DFT results

## C on O's site near the interface of amorphous HfO2 on amorphous In2O3, 6.4 Å into the amorphous In2O3 from interface 1
TASK results
remark: one site in one model; a metastable level in HSE06; the glass itself may hold the carrier; includes a wider rearrangement of the stack; an unsure charge correction; the same calculation in HSE06 missed its lab check
Fermi level above the amorphous In₂O₃ VBM at which charge states +5 and +4 have equal formation energy: 0.73 eV